DFT results

r2SCAN gives cubic CsKRbIrH6 in F-43m a length of lattice vector a of 8.745 Å, a mass density of 4.526 g/cc and an average nearest-neighbor distance of 2.070 Å.

PBEsol predicts that L12 Fe3Ge (ε_biax = +0.8% in the (001) plane) has a calculated bandgap of 0.0 eV.

LDA (VWN) predicts that Y2PtCu in Amm2 (on the lattice of La2PtCu) has a D(E) averaged from about 0.2 eV below to about 0.2 eV above EF of 0.719 states/eV per atom and an average vF of 3.677 10⁵ m/s.

LDA gives orthorhombic ScYN2 in Cmmm (at the lattice parameters of ScInN2) a D(E) averaged from about 0.4 eV below to about 0.4 eV above EF of 0.062 states/eV per atom.

PBEsol gives V5Pd in Cmmm (-0.75% uniaxial strain along [001]) a D(E) averaged from about 0.2 eV below to about 0.2 eV above EF of 0.883 states/eV per atom, a total energy per atom referenced to zero strain of 0.390 meV/atom and a σ (uniaxial, tension positive) of -1.571 GPa.

PBEsol predicts that hexagonal tin telluride in P6_3/mmc has a total energy with respect to the NaCl-type structure of 174.7 meV/atom.

HSE06 predicts that rhombohedral GaAlB3N5 in R3m (+1.5% (0001) biaxial strain, out-of-plane dimension fixed) has a calculated bandgap of 3.9 eV.

r2SCAN predicts that NaZrO3 in C2/m has a volume of 13 Å3/atom.

PBEsol predicts that tetragonal RuAuSn4 in P4/mmm has a D(E) averaged from about 0.2 eV below to about 0.2 eV above EF of 0.431 states/eV per atom, an arithmetic mean of the Voigt and Reuss shear moduli of 28.41 GPa, a Young's modulus (Voigt–Reuss–Hill average) of 77.51 GPa, an elastic constant C11 of 131.6 GPa, an elastic constant C12 of 75.72 GPa and an elastic constant C13 of 78.13 GPa.

PBEsol predicts that tetragonal Ag2AlBSe4 in I-4 has a lowest optical phonon frequency at Γ (imaginary shown as negative) of 21.50 1/cm, a direction-averaged lattice contribution to the thermal conductivity at room temperature of 0.856 W/m·K, a κL,c(300 K) of 0.725 W/m·K and a Tr(κL)/3 at room temperature with zero isotopic mass variance of 0.867 W/m·K.

PBEsol+D3 gives tetragonal AlB4N5 in I-4 (remark: doubtful: it includes the strain energy of another functional's geometry) a heat of formation of -1.3 eV per atom.

PBEsol predicts that cubic HfMnPtRh in F-43m has a lowest optical phonon frequency at Γ (imaginary shown as negative) of 100.5 1/cm.

PBEsol predicts that Ga2Al2P3As in P3m1 has a calculated smallest valence-to-conduction band gap at the same k-point of 1.132 eV.

PET-OMat-S (machine-learned potential) predicts that tetragonal CaMgYZn in P4mm (remark: doubtful: it relaxed to a cell whose proportions differ from the given one's by over 8%) has a lowest optical phonon frequency at Γ (imaginary shown as negative) of 110.3 1/cm.

BLYP+D3(BJ) predicts that monoclinic CsNaZnS2 in C2/c has a volume of 26 Å3/atom.

r2SCAN predicts that tetragonal MgY2ZrN4 in I-42m has a static dielectric constant of 11.

rev-vdW-DF2 gives MgYSn2 in I4/mmm a D(E) averaged from about 0.2 eV below to about 0.2 eV above EF of 0.451 states/eV per atom and an average vF of 6.346 10⁵ m/s.

HSE06 predicts that tetragonal copper gallium sulfide in P-4m2 (at the lattice parameters of CuGaSe2) has a lowest optical phonon frequency at Γ (imaginary shown as negative) of 66.61 1/cm.

r2SCAN gives monoclinic RbK2TlCl4 in P2/m a static dielectric constant of 8.

r2SCAN gives Zn2In3AlO8 in R-3m a heat of formation of -2.0 eV per atom.

MACE-MPA-0+D3(BJ) (machine-learned potential) predicts that PtZr2S3Se3 in P3m1 (remark: without LO-TO splitting) has an ω_max(Γ) of 302 1/cm.

r2SCAN predicts that orthorhombic CsSnH in Ama2 has a lowest optical phonon frequency at Γ (imaginary shown as negative) of 38.53 1/cm.

SCAN gives cubic Ba2NiSbO6 in Fm-3m a D(E) averaged from about 0.2 eV below to about 0.2 eV above EF of 0.163 states/eV per atom.

r2SCAN gives tetragonal Y3Ir2Au in P4/mmm a volume of 21 Å3/atom.

MS0 predicts that orthorhombic Zr4RuCu in Cmmm has a volume of 19 Å3/atom.

PBEsol gives SrCdSn2O6 in R3 a static dielectric constant of 12.

rVV10 predicts that rhombohedral YHBrI in R3m (remark: without LO-TO splitting) has an ω_max(Γ) of 981 1/cm.

PET-MAD-S 1.6 (machine-learned potential) predicts that monoclinic ordered KAuSe0.75S0.25 in Pm has a volume of 33 Å3/atom.

OFR2 gives Nb3IrPt2 in P4/mmm a volume of 16 Å3/atom.

PBEsol gives cubic KAg3ZrSe4 in P-43m (+0.8% uniaxial deformation along [110]) a volume of 29 Å3/atom.

SOGGA11 predicts that cubic IrAgCuAl in F-43m has a volume of 15 Å3/atom.

PBEsol predicts that tetragonal Zr3AgZn2 in P4/mmm (ε_biax = +1.6% in the (001) plane) has a calculated bandgap of 0.0 eV.